- fourth intermediate in the aqueous cleavage of the Si-N bond of SiF3-NHSiF3 (a cluster model of silicon nitride) by water (helped by H3PO4), 3 further explicit waters, etchant at 1 mol/L, associative path; at this point: adduct: B3LYP-D4/C-PCM Si-N bond distance (bond to the leaving group) 2.068 Å
- clean Ru(0001) surface, C atom (bonded to H, 2 C and Zr, and to Ru of the surface) of intact adsorbed ZrCp(NMe2)3, coverage 0.99 per nm²: r2SCAN+rVV10 (remark: partly dissociated, with a bond stretched by over 18%) interatomic distance between bonded C and H atoms 1.12 Å, minimum bond distance r_min(C–C) 1.49 Å, longest C–C bond length 1.51 Å, interatomic distance between bonded C and Zr atoms 2.43 Å, r(C_ads–Ru_surf) 2.22 Å, vertical distance above the highest heavy atom of the adsorbate-free surface 2.2 Å
- zircon-type ZrSiO4, point defect W_{Zr}: DFT-HSE06 (remark: the carriers may be the host's own; a charge may not be stable) lowest stable charge state -1 e
- clean (0001)-oriented α-Al2O3 surface, P atom (bonded to 3 Cl, and to Al of the surface) of intact adsorbed PCl3, coverage 0.73 per nm²: r2SCAN on r2SCAN+rVV10 geometries (remark: at best metastable, as a reacted form is lower; less sure, as electrons probably drifted into a level that the hole pulls down) QTAIM charge of P in the presence of the core hole, including the hole's charge 0.77 e, ΔN_Bader of the adsorbate (core-hole state minus ground state, overestimates charge transfer) 0.32
- gas-phase dissociative ionization e⁻ + Mg(OH)(hfac) → Mg(hfac)⁺ + OH + 2 e⁻, hfac: hexafluoroacetylacetonato: B2GP-PLYP-D3(BJ)//ωB97X-D3(BJ) (remark: not checked against measurements) Eth (thermochemical, 0 K) 11.58 eV
- gas-phase dissociative ionization e⁻ + LaCl2(NHtBu) → LaCl2 + NHtBu⁺ (rearranged) + 2 e⁻: CCSD(T)//ωB97X-D3(BJ) (remark: not checked against measurements) Eth (thermochemical, 0 K) 9.12 eV
- non-crystalline In–Ga–Zn oxide with [In]:[Ga]:[Zn] = 1:2:1, Ga atom (neighbours O at 1.78, 1.85, 1.86 and 2.10 Å; nearest metal Zn at 2.91 Å; 2.61 Å from the defect) at an O vacancy (charge +2; the missing O was bonded to 1 In, 1 Ga and 1 Zn; nearest metals In at 2.1 Å, Zn at 2.3 Å, Ga at 2.6 Å, Ga at 3.7 Å and Ga at 3.9 Å): HSE06 on r2SCAN geometries (remark: such values missed their lab check; a learned potential made the glass; the sign means little, as η is near 1) quadrupole interaction constant C_Q of the ⁷¹Ga nucleus 38.2 MHz, electric-field-gradient (EFG) asymmetry η 0.98
- reconstructed clean C54-TiSi2(001) after adsorption of 7.7 Br per nm², 1.57 nm² cell: r2SCAN+rVV10 (remark: a rebuilt layer, which a real surface needn't reach) mean Bader charge before the modification, lifted surface Ti bonded to 4 Br of the added atoms 1.20 e, ⟨q_Bader⟩ after modification, lifted surface Ti bonded to 4 added Br 1.62 e, average length of the intact Ti–Si back bonds before surface modification (lifted surface Ti bonded to 4 added Br) 2.591 Å, average length of the remaining back bonds to Si on the modified surface, for lifted surface Ti binding 4 added Br 2.603 Å